Computed values

Ba2ScAgO4 [P4/mmm], Ti_Sc center, 1 of 4 replaced | DFT (PBEsol) | ΔE_sub: 0.80 eV
MgRu6As4 [P-6m2] | rev-vdW-DF2 | density of states within about 0.4 eV of the Fermi energy: 0.665 states/eV per atom
CsTaSBr4 [C2] | r2SCAN meta-GGA | average electron effective mass: 1.42 m0
Ag3Zn2F8(1 1 0) surface [C2/m], 11.1 Å thick film | HSE12s | computed bandgap energy: 0.19 eV
Mg6SeS5 [Pm] | r²SCAN+rVV10 | hole conductivity effective mass (directional harmonic mean): 0.864 m0
Ti3Pd5 [P4/mmm], Be_Pd center (next to 2 Pd and 8 Ti), x_Be = 20% | OFR2 | density of states within about 0.4 eV of the Fermi energy: 0.533 states/eV per atom
NbPd2Al [P4/mmm], Hg_Al center, 1 of 8 replaced | r2SCAN meta-GGA | ΔE_sub: 2.19 eV
Y3Cu7Zn2 [C2/m], Sc_Y center (16-fold site), 1 of 9 replaced | r²SCAN+SOC | density of states within about 0.4 eV of the Fermi energy: 0.543 states/eV per atom
MoNi2(0 0 1) surface [Cmcm], 6.2 Å thick film | r2SCAN meta-GGA | average nearest-neighbor distance: 2.505 Å | slab thickness d between the centres of the outermost atoms: 4.090 Å | minimum distance between any two atoms: 2.501 Å
Ta2Mo3S10 [Cm], 2D sheet, 1-layer | rVV10 | density of states within about 0.2 eV of the Fermi energy: 0.370 states/eV per atom
MnRuBiP3 [Pm] | PBEsol+DMFT | computed bandgap energy: 0.00 eV
anti-CdI2-type ditantalum carbide, Pb_Ta center, 1 of 18 replaced | r²SCAN-L (remark: doubtful: it includes the strain energy of another functional's geometry) | ΔE_sub: 5.01 eV
Y2Fe2CSn2 [C2/m], (010) surface, 10.1 Å film | DFT (PBEsol) | density of states within about 0.2 eV of the Fermi energy: 0.829 states/eV per atom | electron spin polarization in an energy window around EF: -12.14 % | largest local magnetic moment (spin contribution): 1.329 μ_B
MnFeAs [F-43m], (110) surface, 5.7 Å film | PBEsol+SOC (remark: doubtful) | γ_surf: 1.91 J m-2
Mg3YCu3, (0001)-oriented film, ca. 9 Å thick, in the ordered crystal's own setting, outermost Mg sites occupied by Zn | HSE06 hybrid DFT | density of states within about 0.2 eV of the Fermi energy: 0.332 states/eV per atom
Ca2MgRuO6 [C2/m] | HSE06 hybrid DFT | largest local magnetic moment (spin contribution): 1.228 μ_B
Co3NiCu3 [Fmm2] | SevenNet-0 (machine-learned potential) | volume per atom: 11.3 Å3/atom
barium orthovanadate [R-3m], Zr_Ba center (6-fold site), x_Zr = 8.33% | LC-ωPBE | total spin moment ms of the cell: 2 μ_B
TiClI2 [Ama2], neutral Ti vacancy, 32-atom cell | r2SCAN meta-GGA | total spin moment ms of the cell: 3.995 μ_B | largest local magnetic moment (spin contribution): 0.969 μ_B
CoCrP2 [Pmc21] | DFT (PBEsol) | density of states within about 0.4 eV of the Fermi energy: 0.658 states/eV per atom | electron spin polarization in an energy window around EF: -7.31 % | largest local magnetic moment (spin contribution): 0.744 μ_B
TiMo7N8 [P-6m2] | r2SCAN meta-GGA | a: 2.844 Å | unit cell dimension c: 22.70 Å
CuZnTe2(11-20) surface [P3m1], 6.2 Å thick film | HSE06 hybrid DFT (remark: doubtful: it includes the strain energy of another functional's geometry) | γ_surf: 0.33 J m-2
MgZnGa [C2/m] | DFT-LDA | density of states within about 0.2 eV of the Fermi energy: 0.300 states/eV per atom
YZrP2 [R-3m] | OFR2 | density of states within about 0.4 eV of the Fermi energy: 0.371 states/eV per atom